{"formula": "cyclo[CH(O)CHCHCHCHCH]* + O* → cyclo[CCHCH(O)CHCHCH]* + OH* on Mo(321)", "xc": "harmonic transition-state theory on rev-vdW-DF2", "remark": "this method missed its lab check on barriers", "common logarithm of the rate constant of the forward reaction in s⁻¹ per site, at 200 °C and unit coverages": -1.6, "common logarithm of the rate constant of the forward reaction in s⁻¹ per site, at 300 °C and unit coverages": 1.0, "common logarithm of the rate constant of the forward reaction in s⁻¹ per site, at 400 °C and unit coverages": 2.8, "log10 of the backward rate constant in site⁻¹ s⁻¹ at 300 °C and unit coverages": 6.6}
{"formula": "elementary step CHNH2* + * → CHNH* + H* on NbSi2(10-12) with Si termination", "xc": "harmonic transition-state theory on r2SCAN+rVV10//rev-vdW-DF2", "remark": "the same calculation in rev-vdW-DF2 missed its lab check on barriers; the surface itself rearranges", "200 °C forward rate constant, log10(k/s⁻¹)": 3.8, "300 °C forward rate constant, log10(k/s⁻¹)": 5.5, "400 °C forward rate constant, log10(k/s⁻¹)": 6.6, "log10 of the backward rate constant in site⁻¹ s⁻¹ at 300 °C and unit coverages": 1.3}
{"formula": "the reaction RhH(CO)* → RhH* + CO* on Rh(111)", "xc": "harmonic transition-state theory on RPBE//rev-vdW-DF2", "200 °C forward rate constant, log10(k/s⁻¹)": 11.4, "300 °C forward rate constant, log10(k/s⁻¹)": 11.7, "400 °C forward rate constant, log10(k/s⁻¹)": 11.9, "log10 of the backward rate constant in site⁻¹ s⁻¹ at 300 °C and unit coverages": 10.9}
{"formula": "the reaction Mo((CH3)3CNH)((CH3)3CN)(NH2)* → Mo((CH3)3CN)(NH2)* + (CH3)3CNH* on Mo/N-terminated β-Mo2N(001)", "xc": "harmonic transition-state theory on RPBE//rev-vdW-DF2", "remark": "the program warned about an electronic state", "200 °C forward rate constant, log10(k/s⁻¹)": 8.4, "300 °C forward rate constant, log10(k/s⁻¹)": 9.3, "400 °C forward rate constant, log10(k/s⁻¹)": 10.0, "log10 of the backward rate constant in site⁻¹ s⁻¹ at 300 °C and unit coverages": 7.7}
{"formula": "*CH2OH → *HCHO + *H over Ru(10-11)", "xc": "harmonic transition-state theory on rev-vdW-DF2", "remark": "this method missed its lab check on barriers", "200 °C forward rate constant, log10(k/s⁻¹)": 8.7, "300 °C forward rate constant, log10(k/s⁻¹)": 9.5, "400 °C forward rate constant, log10(k/s⁻¹)": 10.1, "log10 of the backward rate constant in site⁻¹ s⁻¹ at 300 °C and unit coverages": 1.1}
{"formula": "SiCl3I(ads) → SiCl2I(ads) + Cl(ads) on Si-terminated tetragonal MoSi2(112)", "xc": "harmonic transition-state theory on optB88-vdW//rev-vdW-DF2", "remark": "the same calculation in rev-vdW-DF2 missed its lab check on barriers", "200 °C forward rate constant, log10(k/s⁻¹)": 7.1, "300 °C forward rate constant, log10(k/s⁻¹)": 8.2, "400 °C forward rate constant, log10(k/s⁻¹)": 9.0, "log10 of the backward rate constant in site⁻¹ s⁻¹ at 300 °C and unit coverages": -5.3, "log10 of the reactive sticking probability at 300 °C": -3.4}
{"formula": "Ti(NH)Br2* → TiBr2* + NH* on N/Ti-terminated TiN(100)", "xc": "harmonic transition-state theory on RPBE//rev-vdW-DF2", "remark": "the saddle has no imaginary mode on a rigid slab; the barrier may be too low, as DFT didn't follow the whole path", "200 °C forward rate constant, log10(k/s⁻¹)": -16.3, "300 °C forward rate constant, log10(k/s⁻¹)": -11.3, "400 °C forward rate constant, log10(k/s⁻¹)": -7.7, "log10 of the backward rate constant in site⁻¹ s⁻¹ at 300 °C and unit coverages": 4.3}
{"formula": "dissociation of adsorbed IrH into Ir and H adatoms on Si-terminated IrSi(011) (lattice constants b < a < c)", "xc": "harmonic transition-state theory on r2SCAN+rVV10//rev-vdW-DF2", "remark": "the same calculation in rev-vdW-DF2 missed its lab check on barriers", "200 °C forward rate constant, log10(k/s⁻¹)": 4.0, "300 °C forward rate constant, log10(k/s⁻¹)": 5.5, "400 °C forward rate constant, log10(k/s⁻¹)": 6.6, "log10 of the backward rate constant in site⁻¹ s⁻¹ at 300 °C and unit coverages": 7.8}
{"formula": "the reaction Al(CH3CH(CH3)O)(N(CH3)2)2* → Al(N(CH3)2)2* + CH3CH(CH3)O* on Al-terminated γ-TiAl(110)", "xc": "harmonic transition-state theory on RPBE//rev-vdW-DF2", "200 °C forward rate constant, log10(k/s⁻¹)": 7.1, "300 °C forward rate constant, log10(k/s⁻¹)": 8.2, "400 °C forward rate constant, log10(k/s⁻¹)": 9.1, "log10 of the backward rate constant in site⁻¹ s⁻¹ at 300 °C and unit coverages": 5.0, "log10 of the reactive sticking probability at 300 °C": -2.9}
{"formula": "*HCOOH → *HCOO + *H over Co(0001)", "xc": "harmonic transition-state theory on r2SCAN+rVV10//rev-vdW-DF2", "remark": "the same calculation in rev-vdW-DF2 missed its lab check on barriers", "200 °C forward rate constant, log10(k/s⁻¹)": 10.6, "300 °C forward rate constant, log10(k/s⁻¹)": 11.1, "400 °C forward rate constant, log10(k/s⁻¹)": 11.4, "log10 of the backward rate constant in site⁻¹ s⁻¹ at 300 °C and unit coverages": 2.8, "log10 of the reactive sticking probability at 300 °C": 0.0}
{"formula": "dissociation of Ru(CH3CH(CH2)CH3)Cl(CO)3* into Ru(CH3C(CH2)CH3)Cl(CO)3* and H* on Al-terminated RuAl(100)", "xc": "harmonic transition-state theory on RPBE//rev-vdW-DF2", "remark": "the barrier may be too low, as DFT didn't follow the whole path; a much lower path may exist; no saddle was found on the path", "200 °C forward rate constant, log10(k/s⁻¹)": -1.4, "300 °C forward rate constant, log10(k/s⁻¹)": 1.1, "400 °C forward rate constant, log10(k/s⁻¹)": 2.9, "log10 of the backward rate constant in site⁻¹ s⁻¹ at 300 °C and unit coverages": 4.5}
{"formula": "C2H5(ads) → CH3CH(ads) + H(ads) on NiSi(010) (Ni/Si termination, b < a < c)", "xc": "harmonic transition-state theory on rev-vdW-DF2", "remark": "this method missed its lab check on barriers", "200 °C forward rate constant, log10(k/s⁻¹)": 0.7, "300 °C forward rate constant, log10(k/s⁻¹)": 2.9, "400 °C forward rate constant, log10(k/s⁻¹)": 4.5, "log10 of the backward rate constant in site⁻¹ s⁻¹ at 300 °C and unit coverages": 2.0}
{"formula": "elementary step Ta(CH3)2Cl2* + * → Ta(CH3)2Cl* + Cl* on Al3Ta(110) with Al termination", "xc": "harmonic transition-state theory on rev-vdW-DF2", "remark": "this method missed its lab check on barriers", "200 °C forward rate constant, log10(k/s⁻¹)": 7.3, "300 °C forward rate constant, log10(k/s⁻¹)": 8.3, "400 °C forward rate constant, log10(k/s⁻¹)": 9.0, "log10 of the backward rate constant in site⁻¹ s⁻¹ at 300 °C and unit coverages": 9.7}
{"formula": "the reaction CH2C* → CH2* + C* on Sc/Si-terminated ScSi(010) (axes c < a < b)", "xc": "harmonic transition-state theory on r2SCAN+rVV10//rev-vdW-DF2", "remark": "the same calculation in rev-vdW-DF2 missed its lab check on barriers; the program warned about an electronic state", "200 °C forward rate constant, log10(k/s⁻¹)": -5.9, "300 °C forward rate constant, log10(k/s⁻¹)": -2.5, "400 °C forward rate constant, log10(k/s⁻¹)": -0.2, "log10 of the backward rate constant in site⁻¹ s⁻¹ at 300 °C and unit coverages": 5.5}
{"formula": "elementary step AlHBr* + * → AlH* + Br* on Al3Ti(110) with Al termination", "xc": "harmonic transition-state theory on optB88-vdW//rev-vdW-DF2", "remark": "the same calculation in rev-vdW-DF2 missed its lab check on barriers", "200 °C forward rate constant, log10(k/s⁻¹)": 10.6, "300 °C forward rate constant, log10(k/s⁻¹)": 11.1, "400 °C forward rate constant, log10(k/s⁻¹)": 11.3, "log10 of the backward rate constant in site⁻¹ s⁻¹ at 300 °C and unit coverages": 12.4}
{"formula": "acac(ads) + N2H4(ads) → Hacac(ads) + NH2NH(ads) on Ni(111)", "case": "Hacac: acetylacetone (enol), acac: acetylacetonate", "xc": "harmonic transition-state theory on optB88-vdW//rev-vdW-DF2", "remark": "the same calculation in rev-vdW-DF2 missed its lab check on barriers", "common logarithm of the rate constant of the forward reaction in s⁻¹ per site, at 200 °C and unit coverages": 8.9, "common logarithm of the rate constant of the forward reaction in s⁻¹ per site, at 300 °C and unit coverages": 9.5, "common logarithm of the rate constant of the forward reaction in s⁻¹ per site, at 400 °C and unit coverages": 9.9, "log10 of the backward rate constant in site⁻¹ s⁻¹ at 300 °C and unit coverages": 9.2}